Simulation summary

N [C2/m] was studied in HSE06+D3, where its longest distance from N to its first shell of neighbours equals 1.102 Å.

Bi4As4Se8TeS3 [Pm, monoclinic] was studied in rev-vdW-DF2 (remark: doubtful: the gap is so narrow that the bands may be inverted), where its mean electron effective mass equals 0.13 electron masses.